Simulation summary

* Mo2GaC (space group R3m, No. 160): DFT-r2SCAN (remark: without LO-TO splitting) highest Γ-point phonon frequency 644 1/cm